orthorhombic PtAlO4 (platinum aluminum oxide) [Cmmm] was studied in GGA-PBEsol, where its resistivity at 300 K equals 11 μΩ cm. orthorhombic Ru2NiAl3 intermetallic [Cmmm] (same cell size and shape as Ru2PtAl3) was studied in GGA-PBEsol, where its resistivity at 300 K equals 6 μΩ cm. Pd2Au2Zn [I4/mmm] was studied in GGA-PBEsol, where its resistivity at 300 K equals 3 μΩ cm. Within r²SCAN, monoclinic WHfSi2 (tungsten hafnium silicide) [P2_1/m] is found to have a resistivity at 300 K of 62 μΩ cm. Hf4GaGeC2 [P-6m2] was studied in GGA-PBEsol, where its resistivity at 300 K equals 21 μΩ cm. tetragonal Sr2CaAl intermetallic [P4mm] was studied in GGA-PBEsol, where its resistivity at 300 K equals 47 μΩ cm. tetragonal LuZr4 intermetallic [I4/m] was studied in r²SCAN (remark: doubtful), where its resistivity at 300 K equals 77 μΩ cm. Within GGA-PBEsol, monoclinic WTi2C3 (tungsten titanium carbide) [Cm] is found to have a resistivity at 300 K of 153 μΩ cm. monoclinic GeSi3 [Cc] (uniaxial [100] strain of -3%) was studied in GGA-PBEsol (remark: doubtful), where its resistivity at 300 K equals 207 μΩ cm. Within r²SCAN, tetragonal ZnRh2Pt intermetallic [I4/mmm] is found to have a resistivity at 300 K of 52 μΩ cm. trigonal CN2Ta3Ti3 [P3m1] was studied in GGA-PBEsol, where its resistivity at 300 K equals 86 μΩ cm. W3Ru5 [P-6m2] was studied in r²SCAN, where its resistivity at 300 K equals 24 μΩ cm. Within r²SCAN, orthorhombic ScYPt2 intermetallic [Amm2] is found to have a resistivity at 300 K of 22 μΩ cm. tetragonal La4P3Se [I4/mmm] (same cell size and shape as Y4P3Se) was studied in GGA-PBEsol, where its resistivity at 300 K equals 22 μΩ cm. Within GGA-PBEsol, Si2GeAl [Cm] is found to have a resistivity at 300 K of 12 μΩ cm. Ag2Al5 [C2/m] (on the lattice of Co2Al5) was studied in GGA-PBEsol, where its resistivity at 300 K equals 5 μΩ cm.